DFT results

rock-salt BrLi (Fm-3m, cubic) by HSE06@PBE -> calculated band gap 6.3 eV; vs experiment: band gap = 7.6 eV (rock salt, mostly low-temperature values)